DFT results

* intermetallic CoCuIn in Cmcm, No. 63, zinc on the indium site, 1 of 8 replaced: PBEsol density of states within about 0.4 eV of the Fermi level 0.788 states/eV per atom, net spin moment of the cell 0.026 μB, largest spin moment on one atom 1.319 μB
* scandium bismuth arsenide Sc4BiAs2 in P2_1/m, No. 11, neutral missing scandium atom (3-fold site), cell size N_atoms = 28: v2-sregTM density of states within about 0.4 eV of the Fermi level 0.578 states/eV per atom
* intermetallic BaCuZnAl in R3m, No. 160: r2SCAN+SOC density of states within about 0.4 eV of the Fermi level 0.521 states/eV per atom
* Ag2 Se3 Si1 (010) surface in P2_1/c, No. 14, 3.4 Å thick film: HISS+SOC ionization energy 6.4 eV
* InAl2NP2 in I-4m2: HSE06 volume 18 Å³/atom
* S4 Si1 Sr2 in Ama2, No. 40, neutral missing sulfur atom (5-fold site), relative to the pure elements, supercell of 28 atoms: HSE06 formation energy 3.5 eV
* intermetallic MgYAu2Zn2 (11-20) surface in P-3m1, No. 164, 8.9 Å thick film: HSE06 (remark: doubtful: it includes the strain energy of another functional's geometry) surface energy 1.2 J/m2
* Sr3Tl6As4P2 in P-1: PET-OMAD-S (machine-learned potential) transverse speed of sound in a polycrystal 1.806 km/s, elastic Debye temperature 195.4 K